Computed values

Compound & Symmetry & Case & Theory & E_form [eV atom⁻¹] & expt. \\
\hline
CdInBr₃ & Pnma & - & r2SCAN+rVV10 & -0.93 & - \\
Ge(SeO₃)₂ & P2₁/c & - & r2SCAN & -1.12 & - \\
CsBaAs & F4̄3m & - & r2SCAN+rVV10 & -0.84 & - \\
PtWO₄ & Cmm2 & - & r2SCAN+rVV10 & -1.48 & - \\
BiMnSe2I & C2/m & - & r2SCAN+rVV10 & -0.66 & - \\
KMgSb & F4̄3m & - & r2SCAN & -0.43 & - \\
MgHf3S6 & C2/m & - & PBEsol & -1.58 & - \\
rhodium monophosphide & Pnma & - & r2SCAN & -0.69 & - \\
BaSrSiSe4 & P21 & - & r2SCAN+rVV10 & -1.68 & - \\
ScPa₃N₆ & R3̄ & - & r2SCAN & -1.91 & - \\
RbHTe & P63mc & - & r2SCAN & -0.61 & - \\
MgCuGe & P4/nmm & - & r2SCAN & -0.20 & - \\
sodium tetrabromogallate & I4₁/a & - & r2SCAN+rVV10 & -1.22 & - \\
Ba₂ZnCl₆ & Fm3̄m & - & r2SCAN+rVV10 & -2.45 & - \\
ZrTc₂ & Fd3̄m & - & PBEsol & -0.28 & - \\
TcRuAl2 & P4/mmm & - & PBEsol & -0.56 & - \\
Pt2H & Cm & no spin & r2SCAN+rVV10 & 0.05 & - \\
AgCrGeS4 & P2/m & - & r2SCAN & -0.54 & - \\
Li₂BiInS₄ & Imma & - & r2SCAN & -0.95 & - \\
indium sesquiselenide & C2/m & - & r2SCAN & -0.66 & In2Se3 (phase not stated): formation enthalpy -345.6 kJ/mol (298 K) \\
SrY₄As₄ & I4/mmm & - & r2SCAN & -1.58 & - \\
Hg3AsSe4I & P63mc & - & r2SCAN+rVV10 & -0.25 & - \\
Li₂SrMg₂Si₂ & R3̄m & - & r2SCAN & -0.37 & - \\
BaAlGeF & P3m1 & - & r2SCAN+rVV10 & -1.81 & - \\
CsNiF5 & Immm & - & r2SCAN+rVV10 & -2.15 & - \\
SrHgSn & P6₃mc & - & r2SCAN & -0.65 & - \\
NiMnI₄ & Imma & - & r2SCAN+U & -0.56 & - \\
KTe₃ & Cmcm & - & r2SCAN+rVV10 & -0.45 & - \\
KAlP₂O₇ & P2₁/c & - & r2SCAN+rVV10 & -2.76 & - \\
Li₄NCl & R3̄m & - & r2SCAN & -1.00 & - \\
elpasolite cesium sodium lanthanum bromide & - & - & r2SCAN+rVV10 & -2.11 & - \\
SrGe₂Se₃ & P3̄m1 & - & r2SCAN+rVV10 & -0.82 & - \\